Q: What does ωB97M-V/SMD//B3LYP-D4 give for the aqueous cleavage of the Y-O bond of YCl2(H2O)-OY(OH)2(H2O) (a cluster model of Y2O3) by HF (3 further explicit waters, etchant at 1 mol/L, a path on which the metal first binds the new group) (remark: this method missed its lab check; includes the metal's uptake of water; the metal may hold too few waters; forms with a further bridge, which can be much lower, were left out)?
A: The Gibbs energy of the intermediate relative to the separated reactants (with the bond whole and a new group other than water on the metal, 25 °C) is -159.5 kJ/mol, the Gibbs energy of the second transition state relative to the separated reactants (Y-O breaks, 25 °C) is -104.8 kJ/mol and the Gibbs energy of the product complex relative to the separated reactants (25 °C) is -119.5 kJ/mol.

Q: What does ωB97M-V/SMD//B3LYP-D4 give for the aqueous-phase reaction of HF₂⁻ with Si(OH)₃-SiH₃ (Si cluster model) that breaks the Si-Si bond (6 extra explicit H2O, [etchant] = 1 M, associative pathway) (remark: this method missed its lab check)?
A: The Gibbs energy of the intermediate relative to the separated reactants (adduct, 25 °C) is 32.7 kJ/mol.